transition-state theory on rev-vdW-DF2//r²SCAN+rVV10 (no better than guessing on published processes) predicts that the initial uptake of MoCl5 after the inhibitor acetylacetone (enol) (100 Pa; a full layer wherever it stays) on amorphous Si3N4 with 4.3 NH2 and 4.3 NH per 100 Å² versus amorphous SiO2 with 4.1 OH per 100 Å² (precursor pressure of 10 Pa) (remark: this method missed its lab check on sticking probabilities; first steps on ideal surfaces, not a film's selectivity; one patch of a glass that a learned potential made; the slab has a lower form; this approach missed its lab check on selectivity; uptake on Si3N4 may be too high; uptake on SiO2 may be too low) has a lg of the rate of uptake on Si3N4 divided by the rate of uptake on SiO2, T = 250 °C of 2.0 and a lg of the rate of uptake on Si3N4 divided by the rate of uptake on SiO2, T = 400 °C of 2.0.